trigonal intermetallic Ba6Pd2Ag (P-31m, trigonal); r²SCAN; mean atomic volume: 47.1 Å³/atom
cubic Ca6ZrO8 (calcium zirconium oxide) (Fm-3m, cubic), (111) surface; r²SCAN; surface energy γ: 1.58 J m⁻²
tetragonal intermetallic U2Ru2Sn(100) slab (P4/mbm, tetragonal); r²SCAN; work function: 4.02 eV
orthorhombic BaPbO3 (barium lead oxide) (Pnma, orthorhombic); HSE06; calculated smallest direct band-gap energy Eg,dir: 2.70 eV
triclinic Ca7AlMo8O32 (calcium aluminum molybdenum oxide) (P1, triclinic); r2SCANh; calculated band gap: 1.08 eV
triclinic BaCdAs2O7 (P-1, triclinic); r2SCAN+rVV10; modulus of rigidity: 29 GPa; Young's modulus of elasticity: 77 GPa
monoclinic Ag16CuZn7Sn8Te8S24(201) slab (Cm, monoclinic); r2SCAN+rVV10; surface energy γ: 0.52 J m⁻²
monoclinic PdGa3(NO2)4(NO3)16 (C2, monoclinic); r2SCAN+rVV10; calculated band gap: 1.39 eV
tetragonal Fe2WO6 (iron tungsten oxide) (P42/mnm, tetragonal), ion: H, by: interstitial, directions: 3; a search for hops corrected in HSE06 (with a learned potential, which alone relaxed some or all structures); HSE06 hydrogen interstitial migration energy for three-dimensional diffusion: 1.089 eV
Ti8CN4 (P-4m2); GGA-PBEsol; mean atomic volume: 11.4 Å³/atom
trigonal CaZn2As2 (calcium zinc arsenide) (P-3m1, trigonal); HSE06; calculated smallest direct band-gap energy Eg,dir: 1.26 eV; calculated band gap in the presence of spin-orbit coupling: 1.15 eV
hexagonal WC; r2SCAN+rVV10; formation enthalpy: -0.21 eV atom⁻¹ [experiment: formation enthalpy = -38 kJ/mol (298 K)]